Computed values

* dimerized Ge(100)-(2×1) with one terminal Ge-H bond per dimer atom, etch step (*Ge)2(*GeH)Ge• + NF3(g) → (*Ge)2(*GeH)GeF + NF2(g) (the dangling bond taking F from NF3), simulation cell of 1.28 nm²: r2SCAN+rVV10 Ge-F distance at the transition state (a bond that the reaction forms) 2.57 Å, scissile F–N bond length in the transition structure 1.56 angstrom, lower bound for the imaginary wavenumber at the transition state 447 cm-1